Simulation summary

bare (-111) surface of monoclinic HfO2, surface O atom (bonded to 2 Hf, and to Si of the adsorbate; 0.1 Å above the adsorbate-free surface's top heavy atom; one of 2 alike) beside the adsorbed product of the step SiCl3* → SiCl2* + Cl* (earlier: Si2Cl6 dissociates at its bond to SiCl3; SiCl3 = trichlorosilyl), coverage 0.76 per nm²
functional: r2SCAN on r2SCAN+rVV10 geometries
remark: the product may have lower forms
Bader charge of O (ground state): -1.50 e
Bader charge of O (with the core hole, counting its charge): -0.87 e
range of the initial-state O 1s shifts over the like atoms (highest less lowest): 0.06 eV

amorphous SiO2 with 4.1 OH per nm², reaction O-H* + O-Ge(OH)3* → (O)2Ge(OH)2* + H2O (condensation; following O-H* + GeCl4 → O-GeCl3* + HCl and then O-GeCl3* + H2O → O-GeCl2(OH)* + HCl and then O-GeCl2(OH)* + H2O → O-GeCl(OH)2* + HCl and then O-GeCl(OH)2* + H2O → O-Ge(OH)3* + HCl; the grafted Ge is bonded to one O of the surface), 1.45 nm² cell
functional: r2SCAN+rVV10
remark: one patch of a glass that a learned potential made
highest occupied level of the slab (before the step, relative to vacuum): -8.03 eV
lowest unoccupied level of the slab (before the step, relative to vacuum): -2.19 eV
change in the cell's outward dipole (at the transition state, from the surface before the step): 0.37 e Å